Formula & Symmetry & System & Theory & Remark & Result \\
\hline
(101) surface of α-cristobalite SiO$_{2}$ with a single-silanol density of 4.9 nm⁻² & - & etch step (*O)3SiF + HCl(g) + NH3(g) → (*O)2SiClF + *OH + NH3(g) (HCl breaking the Si-O back bond, with NH3 as the proton's relay), cell area 1.63 nm² & r2SCAN+rVV10 & the saddle covers only a later part of the step; so low a frequency is only rough & TS imaginary frequency (lower bound) 84 1/cm \\
ZrO$_{2}$ in the tetragonal P42/nmc structure with V replacing 12.5% of the cations and N replacing 6.25% of the anions & - & no applied stress, one SQS realization with cell contents Zr$_{28}$V$_{4}$O$_{60}$N$_{4}$ & r2SCAN+rVV10 & the tetragonal cell is distorted, and is tetragonal only on average & mean Born dynamical charge of V 5.01 e; mean Born dynamical charge of Zr 5.52 e; mean Born dynamical charge of O -2.74 e; mean Born dynamical charge of N -2.62 e \\
clean Ru(0001) surface & - & reaction Ru(EtCp)2 → C14H17Ru* + H* (by C-H scission; Ru(EtCp)2 = bis(ethylcyclopentadienyl)ruthenium) at a full inhibitor layer of hexamethyldisilazane (bound by SiMe3(NHSiMe3) → Si2C6H18N* + ½ H2; 1.9 per nm²), less one molecule per cell,, surface cell area 1.57 nm² & r2SCAN+rVV10 & other bonds change too & q$_{Bader}$ of the reacting Ru atom at the transition state 0.08 e; q$_{Bader}$ of the reacting C atom at the transition state -0.34 e; q$_{Bader}$ of the reacting H atom at the transition state -0.04 e \\
bare monoclinic HfO2(001) & - & etch step SF6(g) → 2 F (each on 2 Hf) + SF4 (on 1 O) (SF6 breaking its S-F bond), 1.06 nm² cell & r2SCAN+rVV10 & not checked against measurements; the surface is metastable, as it has a lower form & energy barrier from the adsorbed state 1.09 eV; TS energy relative to separated reactants 0.64 eV; reverse activation energy 4.30 eV; overall energy barrier (largest energy rise from any state to any later state) 1.09 eV \\
diamond cubic Si & Fd-3m & interstitial Hf, net spin 3 μB at charge +1 and 2 μB at charge 0 & r2SCAN meta-GGA & the spin is unsure; from an extrapolated curve; such barriers missed their lab check, and real ones can be far lower & height of the crossing point above the initial-state minimum in the configuration coordinate diagram, electron capture at q = +1 0.16 eV \\
*MoI$_{2}$ → *MoI + *I on Mo(110) predosed with nitrogen to 10.7 atoms nm⁻² & - & supercell area of 1.12 nm² & r2SCAN+rVV10//rev-vdW-DF2 & this method puts whole depositions too far uphill; the surface itself rearranges; the layer rearranges into a lower form than its reference; the layer has a lower arrangement that the search missed & reaction energy at infinite separation of the adsorbed species -0.07 eV \\
low-density amorphous structure of InGaZnO$_{4}$ at 4.75 grams per cubic centimetre & - & O atom (bonded to 2 Ga and 1 Zn; 3.07 Å from the defect) at interstitial H (charge -1; as a hydroxyl; nearest metals Ga at 2.4 Å, Ga at 2.5 Å, Zn at 2.5 Å, Zn at 3.2 Å and In at 3.4 Å) & LAK on r2SCAN geometries & such values missed their lab check; a learned potential made the glass; metals trap two of the electrons, and in HSE06 such forms are almost never as stable as charge +1; includes a lasting rearrangement of the glass & ¹⁷O quadrupole coupling constant (C_Q) 4.93 MHz \\
Sn substituting for one Si atom at a depth of 2.7 Å in Si-terminated IrSi(011) & - & c > a > b cell setting & r2SCAN+rVV10 on rescaled rev-vdW-DF2 geometries & the same calculation in rev-vdW-DF2 missed its lab check on pure metals & impurity formation energy E$_{form}$ for Sn in place of Si, relative to the elemental solids α-Sn and Si 1.52 eV \\
gaseous WF5(OEt)⁻ & - & doublet, anion of: ethoxopentafluorotungsten & ωB97X-D3(BJ) & - & highest fluorine atomic spin population (Hirshfeld) 0.05; Hirshfeld spin population on the ethoxy ligand 0.00 \\
pseudomorphic Pd/Cu(100) & - & - & r2SCAN+rVV10 & - & epitaxial strain vs. relaxed fcc (100) of the film material (tension > 0) -8.5 % \\
solid Zr(C17H29)(C7H7) (C17H29 has SMILES CC(C)c1c[c-](C(C)C)c(C(C)C)c1C(C)C, C7H7 has SMILES C1=CC=C[CH-]C=C1) & - & P21/c molecular crystal with 4 formula units in the primitive unit cell & r2SCAN-D4//rev-vdW-DF2 & the same calculation in rev-vdW-DF2 missed its lab check on differences between like compounds & vibrationless sublimation energy Δ$_{sub}$E at 0 K 117.0 kJ mol⁻¹; enthalpy of sublimation at 298 K, estimated as the static sublimation energy minus 2RT 112.0 kJ mol⁻¹; D4 dispersion contribution to the static sublimation energy 80.4 kJ mol⁻¹ \\
alpha-Al$_{2}$O$_{3}$ & - & interstitial Co, minimum-energy configuration at every charge state & r2SCAN meta-GGA & the supercell may bias an open shell's anisotropy; not checked against measurements & gradient of formation energy against tensile biaxial strain, (001) plane, charge +1, p-type limit (E$_{F}$ at VBM) -101 meV/%; strain sensitivity of the charged-state formation energy at the VBM, q = +1, uniaxial tensile stress along [100], signed per unit tensile strain -35 meV/% \\
wurtzite AlN with Sc on 8.33% of the cation sites & - & stress-free, one quasi-random Al44Sc4N48 cell, single domain & r2SCAN meta-GGA & - & elastic stiffness C$_{11}$ 377 GPa; elastic stiffness C$_{12}$ 141 GPa; elastic stiffness C$_{13}$ 115 GPa; elastic stiffness C$_{33}$ 331 GPa; elastic stiffness C$_{44}$ 116 GPa \\
gaseous Al(OMe)3 & - & name: trimethoxoaluminium & ωB97X-D3(BJ) & - & aluminum–oxygen distance (centre to ligand) 1.684 angstrom; O–Al–O interatomic angle 120 ° \\
W & Im-3m & in shear on (110) along [1-11], other stresses relaxed & RPBE & not checked against measurements & engineering shear strain γ$_{m}$ corresponding to the stress maximum 17.5 % \\
gas-phase dissociative electron attachment e⁻ + C2HF3 → CF2=CH⁻ + F & - & parent molecule: trifluoroethylene & CCSD(T)//ωB97X-D3(BJ) & not checked against measurements & thermochemical threshold E$_{th}$(0 K) 3.18 eV \\
AsIn & - & Sn on the In site, q = +1, n$_{def}$ = 1 × 10²⁰ cm⁻³, no scattering by free carriers & PBEsol (partly with r2SCAN force constants) + T-matrix and Boltzmann transport & the same calculation in r2SCAN missed its lab check on dopants that give free carriers; the defect's scattering is probably a little low; the host's gap nearly or wholly closes in this functional & mean phonon-defect scattering rate at 0.5 THz (force-constant perturbation only) 0.0076 ns⁻¹; mean phonon-defect scattering rate at 1 THz (force-constant perturbation only) 0.41 ns⁻¹; mean phonon-defect scattering rate at 1.5 THz (force-constant perturbation only) 18 ns⁻¹; mean phonon-defect scattering rate at 2 THz (force-constant perturbation only) 19 ns⁻¹ \\
clean Cu(111) surface & - & reaction HfCl4 → HfCl3* + Cl* at a full inhibitor layer of 2,2,6,6-tetramethyl-3,5-heptanedione (enol) (bound by Hthd → C11H19O2* + ½ H2; 1.3 per nm²), A = 1.48 nm², P = 10 Pa & transition-state theory on rev-vdW-DF2//r2SCAN+rVV10 & not checked against measurements; an unconfirmed saddle; includes a rearrangement of the surface; the inhibitors move aside, over an unknown barrier; with estimated vibrations & log10 k$_{r}$ (reverse reaction, k$_{r}$ in s⁻¹) at 250 °C 9.0; log10 of the reaction probability at 250 °C 0.0 \\
AlN(10$\bar{1}$0) with NH$_{2}$ and H coadsorbed one per site on all first-layer Al and N atoms respectively & - & band of the symmetric N-H stretch of hydrogen-bonded NH2 bonded to Al (one mode per cell) at the reacting site after the step N-H* + Hf(NMe2)4 → N-Hf(NMe2)3* + HNMe2, 0.9 nm² surface cell & r2SCAN+rVV10 & noisy force constants; the product may have lower forms & harmonic vibrational wavenumber ν̃ 3434 1/cm; ν̃_harm with H replaced by ²H 2488 1/cm \\
β-Si$_{3}$N$_{4}$(0001) surface terminated with 6.0 NH$_{2}$ and 6.0 NH per nm² & - & band of the antisymmetric N-H stretch of weakly hydrogen-bonded NH2 bonded to Si (5 modes per cell) at the reacting site before the step Mo(CO)6 → Mo(CO)5* + CO, 1.5 nm² surface cell & r2SCAN+rVV10 & such values missed their lab check in r2SCAN+rVV10 & mean harmonic wavenumber weighted by IR intensity 3600 1/cm; ν̃_harm with H replaced by ²H 2653 1/cm \\
C$_{2}$H$_{2}$(ads) → 2 CH(ads) on Ir(111) with 16.5 preadsorbed Si atoms per nm² & - & supercell area of 1.03 nm² & harmonic transition-state theory on rev-vdW-DF2 & this method missed its lab check on clean surfaces' barriers; the surface itself rearranges; the layer has a lower arrangement that the search missed; the layer is metastable & log10 k$_{fwd}$ (s⁻¹) at 200 °C -6.2; log10 k$_{fwd}$ (s⁻¹) at 300 °C -2.8; log10 k$_{fwd}$ (s⁻¹) at 400 °C -0.3 \\
gas-phase dissociation nPrOH → C2H5 + CH2OH & - & parent molecule: 1-propanol & r2SCAN-D4//ωB97X-D3(BJ) & not checked against measurements & bond dissociation energy at 0 K 3.23 eV \\
interfacial Si vacancy (V_Si) at SiO$_{2}$/Si(001), model 3 & - & on the Si side, 2.0 Å from interface 2, site with 4 Si nearest neighbors, Fermi level at the Si valence band maximum, Si reservoir & HSE06 hybrid DFT & one site in one model; a nearby site is lower; a lower state of another sort isn't counted; not checked against measurements & defect formation energy in charge state +2 4.05 eV \\
a-SiOCN containing 11 at.% H (Si$_{40}$O$_{40}$N$_{18}$C$_{10}$H$_{14}$ cell) & - & one CO2 molecule, at one cell's bottleneck, in a ring of 8 Si, 1 C, 2 N and 5 O atoms, centred 2.17 Å from the nearest atom of the undisturbed glass, closest contact C to H 2.35 Å, at the transition state & r2SCAN+rVV10 & the glass is a bond-switching model; for the intact gas, which may also react with the glass & total Bader charge of the molecule -0.04 e; largest bond distance within the molecule 1.170 angstrom; maximum displacement magnitude among the glass matrix atoms 0.20 angstrom; host strain energy 0.09 eV \\